Calculated properties

## MAX-phase V2GaC, plane: (0 0 1), along: 1 0 0
PBEsol results
ideal shear strength: 13.98 GPa
shear strain at maximum shear stress: 15 %

## Ti6Ga2C (P4/mmm), plane: (0 0 1), along: 1 0 0
PBEsol results
ideal shear strength: 16.05 GPa
shear strain at maximum shear stress: 28 %

## YMn4B4 (P2/c), plane: (0 1 0), along: 1 0 0
r2SCAN results
ideal shear strength: 16.2 GPa
shear strain at maximum shear stress: 20 %